DFT results

- Pb₂ZrSnO₆ (I4/m, tetragonal), at 16 GPa: r²SCAN hole mass (harmonic mean over directions) 0.770 m_e
- ordered Mg₀.₅Zn₀.₅Sc₂O₄ (F4̄3m, cubic): revPBE hole mass (harmonic mean over directions) 1.116 m_e
- ordered Mg₀.₅Zn₀.₅Te (P3m1, trigonal): GGA-PBE hole mass (harmonic mean over directions) 0.288 m_e
- ordered Hg₀.₂₅Zn₀.₇₅S (P3m1, trigonal), +0.75% biaxial strain in the (0001) plane: GGA-PBEsol hole mass (harmonic mean over directions) 0.356 m_e
- GaS, sheet: GGA-PBE (remark: doubtful) hole mass (harmonic mean over directions) 3.149 m_e
- ordered CdAl₀.₅In₁.₅O₄ (R3̄m, rhombohedral), +3.6% biaxial strain in the (0001) plane: GGA-PBE (remark: doubtful) hole mass (harmonic mean over directions) 1.854 m_e, energy relative to the unstrained cell 25.37 meV/atom
- Al₃P₂As (P3m1, trigonal), +2.4% biaxial strain in the (0001) plane: GGA-PBE hole mass (harmonic mean over directions) 0.302 m_e, energy relative to the unstrained cell 12.80 meV/atom, mean in-plane stress, positive in tension 3.840 GPa
- 15R-zinc sulphide (R3m, rhombohedral), +2.25% shear strain between [1-100] and [0001]: GGA-PBEsol hole mass (harmonic mean over directions) 0.415 m_e, energy relative to the unstrained cell 0.901 meV/atom, shear stress 0.666 GPa; vs observed: unstrained ZnS (phase not stated): hole mass = 0.59 m_e
- ZrSSe, sheet, +3% biaxial strain in its plane: WC hole mass (harmonic mean over directions) 0.209 m_e, energy relative to the unstrained cell 17.97 meV/atom, mean in-plane stress, positive in tension 2.322 N/m
- H₂ZrTeO₆ (R3̄, rhombohedral), at 8 GPa: GGA-PBE (remark: doubtful) hole mass (harmonic mean over directions) 1.104 m_e
- Ca₂PbSnO₆ (I4/m, tetragonal), at 6 GPa: AM05 (remark: doubtful) hole mass (harmonic mean over directions) 1.515 m_e
- beta-magnesium diphosphate, -1.6% biaxial strain in the (001) plane: PBE+D3(BJ) (remark: doubtful) hole mass (harmonic mean over directions) 2.233 m_e
- BaPbZrHfO₆ (P4mm, tetragonal), at 5 GPa: r2SCAN+rVV10 (remark: doubtful) hole mass (harmonic mean over directions) 1.668 m_e
- ordered In₀.₅Al₀.₅Sb (P4̄m2, tetragonal), +1.5% shear strain between [001] and [110]: DFT-LDA hole mass (harmonic mean over directions) 0.094 m_e, energy relative to the unstrained cell 0.722 meV/atom, shear stress 0.495 GPa
- Mg2ZnO3 (P-6m2), +1% biaxial strain in the (0001) plane, other dimensions held: DFT-LDA hole mass (harmonic mean over directions) 1.628 m_e
- tetragonal PTO: mBJ hole mass (harmonic mean over directions) 0.586 m_e
- PZO (P4mm, tetragonal), on the lattice of PbTiO3: rev-vdW-DF2 hole mass (harmonic mean over directions) 0.440 m_e
- HfGeSi4N8 (Pm): GGA-PBE (remark: doubtful) hole mass (harmonic mean over directions) 1.471 m_e
- InGaAl6N8 (C2/m): GGA-PBE (remark: doubtful) hole mass (harmonic mean over directions) 0.522 m_e
- CuTaS₃ (Pnma, orthorhombic), -1% biaxial strain in the (001) plane: optB88-vdW (remark: doubtful: the gap is so narrow that the bands may be inverted) hole mass (harmonic mean over directions) 1.438 m_e
- InYAl4N6 (Cm): GGA-PBE (remark: doubtful) hole mass (harmonic mean over directions) 1.714 m_e
- AlB₂N₃ (R32, rhombohedral): rVV10 hole mass (harmonic mean over directions) 0.963 m_e
- gamma-TaNO, -0.8% biaxial strain in the (001) plane: GGA-PBEsol (remark: doubtful) hole mass (harmonic mean over directions) 0.995 m_e
- HfZrSnS₆ (P3m1, trigonal): PBE+D3(BJ) hole mass (harmonic mean over directions) 0.687 m_e